Calculated properties

Q: What does r2SCAN+rVV10 give for the etch step *AlF2 + HCl(g) → *AlF2-Cl + H (on 1 O) (HCl splitting its H-Cl bond) on fluorinated α-Al$_{2}$O$_{3}$(0001) with 5.1 terminal and 5.1 bridging F per nm² (simulation box with 1.37 nm² in-plane area) (remark: charges from the smooth valence density)?
A: The Σq_Bader (gas-derived atoms, TS) is -0.07 e and the net charge of the gas-derived atoms from Bader analysis of the adsorbed product state is -0.06 e.

Task: estimate the r2SCAN result for AlP (space group F-43m) (in shear on (111) along [1-10], other stresses relaxed).
Answer: d(Al–P) of the most stretched bond at shear strain γ = 0% 2.370 Å, d(Al–P) of the most stretched bond at shear strain γ = 1.4% 2.370 Å, d(Al–P) of the most stretched bond at shear strain γ = 3.5% 2.371 Å, d(Al–P) of the most stretched bond at shear strain γ = 7% 2.374 Å, d(Al–P) of the most stretched bond at shear strain γ = 10.5% 2.379 Å and d(Al–P) of the most stretched bond at shear strain γ = 14% 2.385 Å

Q: What does HISS give for the H interstitial at SiO$_{2}$/polar Al$_{0.25}$Ga$_{0.75}$N interfaces (3.4 Å into the Al0.25Ga0.75N from interface 1, the metal face, (0001), of Al0.25Ga0.75N against SiO2, bonded to 1 N at charge +1, bonded to 2 Al + 1 Ga at charge -1) (remark: one site in one model; a metastable level in HSE06; the H stays a proton, with its electrons on the stack's own atoms; its depth differs with its charge; the same calculation in HSE06 missed its lab check)?
A: The +1/0 CTL relative to the Al$_{0.25}$Ga$_{0.75}$N VBM is 3.85 eV and the 0/-1 CTL relative to the Al$_{0.25}$Ga$_{0.75}$N VBM is 2.64 eV.

Task: estimate the RPBE result for a single Pt adatom at a square-microfacet (A-type) step on the Au(111) surface (remark: the same calculation in r2SCAN+rVV10 missed its lab check on metal adatoms).
Answer: adsorption energy at the base of the step, with respect to an isolated atom (negative means binding) -4.005 eV

Q: What does r2SCAN+rVV10 give for a loss peak (mostly the Si-H stretch of SiH bonded to three Si) in the infrared difference spectrum (after less before, reacting groups only, field normal to the surface, 20 cm-1 line width) of the step GaCl3(g) → GaCl2* + Cl* (at two bonded surface atoms (bare Si and bare Si)) on otherwise H-terminated Si(110) (computational cell 1.3 nm² in area) (remark: the product may have lower forms)?
A: The harm. freq. is 2145 cm^-1.

Task: estimate the TASK result for an N vacancy near the interface of Al2O3 on GaN(0001) (6.2 Å into the GaN from interface 2, the N face, (000-1), of GaN against Al2O3) (remark: one site in one model; the same calculation in HSE06 missed its lab check).
Answer: +1/0 CTL relative to the GaN VBM 2.57 eV and 0/-1 CTL relative to the GaN VBM 2.66 eV

Q: What does r2SCAN on r2SCAN+rVV10 geometries give for an F atom (bonded to Si) of intact adsorbed SiF4 on clean (100) facet of the cubic polymorph of TaN (distorted structure) (at a coverage of 0.65/nm²) (remark: the thin slab distorts; the surface is metastable, as it has a lower form; partly dissociated, with a bond stretched by over 18%)?
A: The ground-state partial charge on F from Bader analysis is -0.84 e, the q$_{Bader}$(F) with the core hole (hole charge included) is -0.05 e and the increase in the adsorbate's Bader electron population with the core hole (an overestimate of the charge transfer) is 0.53.

Task: estimate the r2SCAN+rVV10//rev-vdW-DF2 result for MoCl$_{4}$ on Si-precovered Mo(321) (5.4 Si/nm²) (slab area 1.11 × 10⁻¹⁴ cm² per cell) (remark: the same calculation in rev-vdW-DF2 missed its lab check on clean surfaces; it may split as it lands).
Answer: adsorption energy ΔE$_{ads}$ (exothermic negative) -3.73 eV

Q: What does DLPNO-CCSD(T)/CBS//B3LYP-D4 plus ωB97M-V/SMD solvation give for HF$_{2}$⁻ cleavage of Si-C in SiF$_{3}$-C$_{2}$H$_{5}$(aq), a cluster model of a low-κ film as made or after plasma (associative pathway, 3 additional explicit waters, etchant concentration 1 mol/L) (remark: this method missed its lab check)?
A: The activation free energy at 25 °C (largest rise from the reactants or any earlier minimum) is 123.4 kJ mol⁻¹ and the log10 of the Eyring rate constant per bond (s⁻¹) at 25 °C and 1 M etchant is -8.8.

Q: What does binary-encounter-Bethe (BEB) theory on Hartree-Fock orbitals with an ωB97M-V threshold give for gaseous W(CO)5(SMe2) (name: pentacarbonyl(dimethyl sulfide)tungsten) (remark: not checked against measurements)?
A: The electron-impact total ionization cross section (TICS) at 8 eV is 0.149 Å², the electron-impact total ionization cross section (TICS) at 10 eV is 1.35 Å², the electron-impact total ionization cross section (TICS) at 12 eV is 2.59 Å², the electron-impact total ionization cross section (TICS) at 15 eV is 4.44 Å², the electron-impact total ionization cross section (TICS) at 20 eV is 8.73 Å² and the electron-impact total ionization cross section (TICS) at 30 eV is 17.1 Å².

Task: estimate the PBE0-D3(BJ)/SMD//B3LYP-D4 result for neutral Si–O bond hydrolysis in Si(OSiH$_{3}$)(OH)$_{2}$–OSiH$_{3}$ (SiO$_{2}$ cluster model) in water (2 additional explicit water molecules, pure water, associative mechanism) (remark: this method missed its lab check).
Answer: Gibbs free energy of the reactant complex relative to the separated reactants at 25 °C 10.6 kJ mol⁻¹, Gibbs free energy change at 25 °C from the separated reactants to transition state 1 (Si-O bond-forming step) 60.3 kJ mol⁻¹, relative free energy ΔG of the adduct IM1 at 25 °C (separated reactants taken as zero) 57.1 kJ mol⁻¹, ΔG(IM2) relative to isolated reactants (adduct, T = 25 °C) 86.5 kJ mol⁻¹ and product-complex free energy at 25 °C, referenced to the free reactants 24.5 kJ mol⁻¹

Task: estimate the HSE06 result for the complex formed by a vacancy on the nitrogen sublattice and lithium on the aluminum site in 2H-aluminum nitride (charge +2, spin 1/2, about Cs symmetry, nucleus: Li with 3 N at 1.86 to 2.20 Å, part of the defect, 2.2 Å from the atom with the most spin).
Answer: p-orbital spin population in the atom's PAW sphere 0.004 electrons